DFT results

Calculations on the reaction Ni(CH2CHCH2)2(g) + 3 Al(CH3)3(g) → NiAl(s) + 2 Al(CH2CHCH2)(CH3)2(g) + 5 CH3(g) with optB88-vdW//rev-vdW-DF2 (remark: this method missed its lab check, putting depositions too far uphill) yield an electronic reaction energy of 6.80 eV, a reaction free energy with each gas at 1 bar (200 °C) of 4.53 eV, a reaction free energy with each gas at 1 bar (300 °C) of 4.13 eV and a reaction free energy with each gas at 1 bar (400 °C) of 3.74 eV.

Calculations on the reaction Ni(EtCp)2(g) + 5/3 (CH3)2NNH2(g) → Ni(s) + 7 C2H4(g) + 10/3 HCN(g) with rev-vdW-DF2 (remark: this method missed its lab check, putting depositions too far uphill) yield an electronic reaction energy of 6.41 eV, a reaction free energy with each gas at 1 bar (200 °C) of -0.32 eV, a reaction free energy with each gas at 1 bar (300 °C) of -1.57 eV and a reaction free energy with each gas at 1 bar (400 °C) of -2.80 eV.

Calculations on the reaction Ru(tmm)(CO)3(g) + HCHO(g) → Ru(s) + CH3CCH(g) + 1/2 C2H2(g) + 4 CO(g) + 3/2 H2(g) (tmm: trimethylenemethane) with rev-vdW-DF2 (remark: this method missed its lab check, putting depositions too far uphill) yield an electronic reaction energy of 5.48 eV, a reaction free energy with each gas at 1 bar (200 °C) of 1.43 eV, a reaction free energy with each gas at 1 bar (300 °C) of 0.70 eV and a reaction free energy with each gas at 1 bar (400 °C) of -0.03 eV.

With optB88-vdW//rev-vdW-DF2, we obtain for the reaction Co(iPr-amd)2(g) + 2 SiH4(g) → CoSi2(s) + 6 C2H4(g) + 4 HCN(g) + 7 H2(g) (iPr-amd: N,N'-diisopropylacetamidinate) (remark: this method missed its lab check, putting depositions too far uphill) an electronic reaction energy of 9.93 eV, a reaction free energy with each gas at 1 bar (200 °C) of -1.49 eV, a reaction free energy with each gas at 1 bar (300 °C) of -3.52 eV and a reaction free energy with each gas at 1 bar (400 °C) of -5.56 eV.